DFT results

[r2SCAN] CaLaBC2 (space group I4mm): energy of formation = -0.34 eV per atom
[r2SCAN+U] manganese niobium oxide Mn3Nb6O11 (space group No. 164): volume = 12.3 Å³ per atom
[Boltzmann equation in r2SCAN] Ba2Ge (space group Fm-3m), temperature: 300: mean lattice thermal conductivity in r2SCAN at 300 K = 2.24 W/(m K), lattice thermal conductivity in its worst direction at 300 K by the Boltzmann equation in r2SCAN = 2.24 W/(m K), ratio of the best direction's lattice thermal conductivity to the worst's at 300 K by the Boltzmann equation in r2SCAN = 1.00, mean width of the phonons, as a share of their frequency, at 300 K by the Boltzmann equation in r2SCAN = 4.29 %, share of the lattice thermal conductivity that is tunnelling between modes at 300 K by the Boltzmann equation in r2SCAN = 4.14 %
[r2SCAN] In7Se2S6 (space group No. 225): density = 5.40 g/cm³, energy above competing phases = 115 meV/atom, cohesive energy = 3.24 eV/atom, states at Fermi level = 0.32 per eV per atom
[r2SCAN] ordered Cd0.2Zn0.8S (space group No. 160): density = 4.30 g/cm³, energy above competing phases = 21 meV/atom, cohesive energy = 3.08 eV/atom
[r2SCAN's bands fitted to HSE06's (with spin-orbit coupling)] yttrium indium selenide Y3InSe6 (space group No. 36): band gap of the bands used, in HSE06 with spin-orbit coupling = 2.28 eV
[PBE0] pseudowollastonite (CaSiO3) (space group No. 15): static permittivity = 9.5 [experiment: CaSiO3 (pseudo-wollastonite (α)): static permittivity = 6.82 (ceramic, microwave frequency)]
[r2SCAN+rVV10] magnesium telluride MgTe9 (space group No. 5): volume = 33.2 Å³ per atom
[r2SCAN] lutetium gallium selenide Lu3GaSe2 (space group No. 71): resistivity at 300 K of a square wire 8 nm wide in r2SCAN = 46.0 μΩ cm
[PBEsol, with the gap widened to HSE06's] CdI2-type SnSe2: electronic permittivity with the gap widened to HSE06's = 10.8, static permittivity with the gap widened to HSE06's = 18.4
[r2SCAN+rVV10] barium aluminum arsenide Ba11AlAs9 (space group No. 45): density = 5.25 g/cm³, energy above competing phases = 11 meV/atom, cohesive energy = 3.99 eV/atom
[r2SCAN, from the optical spectrum] V-Ru-Rh-Ir compound VRuRh5Ir (space group No. 71): plasma energy of the free electrons = 7.06 eV